orthorhombic Ti₅TaCo₆ (Cmmm) / MACE-MPA-0 (machine-learned potential) (remark: without LO-TO splitting) / maximum zone-center phonon frequency (no LO-TO splitting) 297 cm-1
orthorhombic NbRu₆Al₅ (Immm) / MACE-MPA-0 (machine-learned potential) (remark: without LO-TO splitting) / maximum zone-center phonon frequency (no LO-TO splitting) 322 cm-1